DFT results

r2SCAN predicts that Cs2NaInI4 (P2/m) (+3% biaxial strain in the (001) plane) has a cell volume per atom of 49.0 Å^3/atom.
r2SCAN+D3(BJ) gives hexagonal GaBNAs (P-6m2) (-3% (0001) biaxial strain) a cell volume per atom of 15.1 Å^3/atom.
HSE06 predicts that tetragonal TaWGe (P4/nmm) has a DOS within ~0.2 eV of E<sub>F</sub> of 0.537 states/eV per atom.
r2SCAN predicts that NbInO2 (R-3m) has a mass per unit volume of 6.914 g/cm³, an average nearest-neighbor distance of 2.201 angstrom, a lattice parameter a of 3.019 angstrom, a c-axis length of 21.89 angstrom and an average distance from the Nb site to its 6 nearest neighbors of 2.124 angstrom.
HSE06 gives trigonal SrSnTeO<sub>6</sub> (P312) a calculated min. direct gap of 4.815 eV, a Hill shear modulus of 48.52 GPa, a Hill-averaged Young's modulus of 125.1 GPa, an elastic stiffness coefficient c<sub>11</sub> of 232.3 GPa, an elastic stiffness coefficient c<sub>12</sub> of 109.3 GPa and an elastic stiffness coefficient c<sub>13</sub> of 50.05 GPa.
r2SCAN gives cubic Ge<sub>3</sub>P<sub>4</sub> (P-43m) a cell volume per atom of 20.3 Å^3/atom.
In experiments on PdIn (Pm-3m), a = 3.25 Å (B2). r2SCAN gives B2 PdIn a lattice parameter a of 3.267 angstrom, a mass per unit volume of 10.54 g/cm³, an average nearest-neighbor distance of 2.829 angstrom, a min. In–1NN distance of 2.829 angstrom and a maximum first-shell bond length around indium of 2.829 angstrom.
PBEsol gives Li2CdSiSe3Te (Cm) a K<sub>0</sub> of 35 GPa.
r2SCAN+D3(BJ) gives trigonal HfSeTe (P3m1) a DOS within ~0.2 eV of E<sub>F</sub> of 0.178 states/eV per atom.
PET-MAD-S 1.6 (machine-learned potential) predicts that monoclinic CGe<sub>2</sub>Pb<sub>2</sub>Si<sub>3</sub> (C2) has a formation energy from the elements of 0.39 eV/atom.
GAM gives orthorhombic Mo<sub>2</sub>RhIr (Pmmm) a formation energy from the elements of -0.18 eV/atom.
r2SCAN+SOC predicts that tetragonal TaGaAs (P4/nmm) has a formation energy from the elements of -0.39 eV/atom.
PBEsol predicts that rhombohedral CsAcTeSe (R3m) has a formation energy from the elements of -1.61 eV/atom.
PET-OMAD-S+D3(BJ) (machine-learned potential) predicts that triclinic H<sub>2</sub>InCl<sub>5</sub> (P1) has a K<sub>0</sub> of 7 GPa.
r2SCAN predicts that triclinic GaAlSTeSe (P1) has an average bond length from Te to its 3 closest atoms of 2.642 angstrom.
HISS predicts that hexagonal Sr<sub>2</sub>FeAuP<sub>2</sub> (P-6m2) (remark: not the ground state; doubtful: the run may have ended in a false, metastable or unconverged electronic or spin state) has a DOS within ~0.2 eV of E<sub>F</sub> of 0.268 states/eV per atom and a spin polarization near the Fermi level of 12.07 %.